N(Ga)2(Al) dangling-bond defect near the interfaces of SiO2 with the polar faces of Al0.25Ga0.75N, 0.8 Å into the Al0.25Ga0.75N from interface 2, the N face, (000-1), of Al0.25Ga0.75N against SiO2, total charge 0, reaction: N• + H2 → N-H + H; r²SCAN (remark: one path at one site in one model; the top is that of the reactants' approach, before the bond breaks; not checked against measurements); energy of the transition state relative to the neutral dangling bond alone and H2 in the gas 0.56 eV